According to HSE12s, a substitutional Zr impurity at the Nb site (Zr_Nb) in trigonal Ti3Ta4NbC4 (space group P3m1) (1 in 4) has a density of states within about 0.4 eV of the Fermi level of 0.488 states/eV per atom.
At the r2SCAN level, a substitutional Ba impurity at the Sc site (Ba_Sc) in AlB2-type scandium diboride (1 in 8) shows a density of states within about 0.4 eV of the Fermi level of 0.315 states/eV per atom.